First-principles data

Task: estimate the DFT (PBE) result for Fe$_{7}$N$_{2}$Sn (#123).
Answer: heat of formation 0.0 eV atom⁻¹

Task: estimate the DFT (r2SCAN) result for Cu$_{2}$NiZn (#119).
Answer: heat of formation -0.1 eV atom⁻¹

Q: What does DFT (r2SCAN) give for Mo$_{2}$CH (#194) (no spin)?
A: The compression modulus is 290 GPa.

Q: What does DFT (r2SCAN) give for C$_{2}$TaV (#194)?
A: The heat of formation is -0.5 eV atom⁻¹.

Task: estimate the PET-MAD, harmonic, on a structure that the potential relaxed and DFT didn't result for Hf$_{9}$PtRe$_{3}$Si (#194) (element: Si).
Answer: frequency of the softest zone-centre optic mode with a machine-learning interatomic potential (negative when imaginary) 70 cm⁻¹, highest zone-centre mode wavenumber from an ML force field neglecting LO/TO splitting 357 cm⁻¹, lowest phonon frequency at cell-doubling wavevectors from a machine-learning potential (negative if imaginary) 43 cm⁻¹, wavenumber of the largest imaginary mode from a machine-learned force field (written as negative, 0 if absent) 0 cm⁻¹, highest phonon frequency from a machine-learned interatomic potential 357 cm⁻¹ and first moment of the normalised phonon DOS from a machine-learned potential 136 cm⁻¹

Task: estimate the r2SCAN+rVV10 result for Au$_{2}$KRbTe$_{2}$ (#51).
Answer: ρ 6.27 g cm⁻³ and E$_{compound}$ − E$_{competing}$ phases 7 meV/atom

Task: estimate the HSEsol result for ZrCl2 (Pnma).
Answer: computed electronic band gap 1.0 eV

Task: estimate the DFT (r2SCAN) result for Li2Fe11Pd3N4 (C2/m).
Answer: largest atom-resolved magnetic moment 3.04 Bohr magnetons, J$_{s}$ 1.64 T, spin polarization ratio at the Fermi energy (absolute value) 60 % and energy of the lowest non-ferromagnetic order relative to the ferromagnetic state 25 meV per magnetic atom

Task: estimate the DFT (r2SCAN) result for CaMnN$_{2}$ (#166).
Answer: largest atom-resolved magnetic moment 2.76 Bohr magnetons and J$_{s}$ 0.00 T

Task: estimate the hybrid DFT (HSE06) result for CaCdNa$_{2}$Sb$_{2}$ (#26).
Answer: computed lowest direct bandgap 1.02 eV

Q: What does DFT (r2SCAN) give for H$_{3}$KMn (#194)?
A: The degree of spin polarisation of a current flowing in the best direction is 0.0 %, the maximum altermagnetic spin splitting is 0.00 eV, the average altermagnetic spin splitting is 0.000 eV and the E(lowest non-altermagnetic order) − E(lowest altermagnetic order) is -7.6 meV per magnetic atom.

Q: What does DFT (r2SCAN) give for CuKLa$_{2}$S$_{4}$ (#12)?
A: The ρ is 3.98 g cm⁻³, the E$_{compound}$ − E$_{competing}$ phases is 54 meV/atom and the cohesive energy is 4.95 eV atom⁻¹.